First-principles data

According to PBE+D3(BJ), Sb2SeSI2 (space group Pmc21) has a ΔHf of -0.5 eV/atom.
According to PBEsol, CuScSe2 (space group I-42d) has a ΔHf of -0.9 eV/atom.